First-principles data

crystal  space group  functional  E$_{form}$ [eV atom⁻¹]
RbTlCoI$_4$  P2$_1$/m  r2SCAN+U+rVV10  -0.8
Sr$_3$CaMn$_2$FeO$_{10}$  I4mm  r2SCAN+U  -2.5
MnCoNiGa  F$\bar{4}$3m  r2SCAN  -0.4
Sc7Sn3N2  I4/mmm  r2SCAN  -1.2
Rb$_3$AgCu$_2$F$_9$  P$\bar{3}$m1  r2SCAN  -2.3
Ni$_6$Cu$_5$Sn  Cmmm  r2SCAN  0.0
PmMnOSe$_2$  P4/nmm  r2SCAN  -2.0
Ba$_2$ZnSbS$_5$  Cmc2$_1$  r2SCAN+rVV10  -1.4
PrMnSi2  Cmcm  r2SCAN  -0.6
CuZn$_2$WO$_6$  P1  r2SCAN  -1.7
Ba$_3$SrPt$_2$  C2/m  r2SCAN+rVV10  -0.7
C$_{18}$H$_{20}$N$_2$NiO$_4$  P$\bar{1}$  r2SCAN+rVV10  -0.2
VSbSe  C2/m  r2SCAN+rVV10  -0.5
Ba$_2$YPt$_4$Sn$_3$  P$\bar{4}$m2  r2SCAN  -0.9
Pt$_{12}$Cu$_3$Al  P4/mmm  r2SCAN  -0.3
KAgPu$_2$S$_4$  Cmcm  r2SCAN  -1.7
LaNiO$_2$(O$_2$)  P$\bar{1}$  r2SCAN+U  -1.9
austinite (calcium zinc arsenate hydroxide)  -  r2SCAN  -2.0
TlHgZrF$_7$  Cmcm  r2SCAN  -2.9
Sr$_2$Rh$_3$CuSn$_4$  P$\bar{4}$m2  r2SCAN  -0.6
Sr$_2$CaInN  P4/mmm  r2SCAN+rVV10  -0.7
C$_8$H$_{22}$Al$_2$F$_2$N$_2$O$_8$P$_2$  P$\bar{1}$  r2SCAN+rVV10  -1.1
Ba$_2$MgIn$_3$  Fmmm  r2SCAN  -0.5
Y$_3$RhAu$_2$In$_3$  P$\bar{6}$2m  r2SCAN  -0.9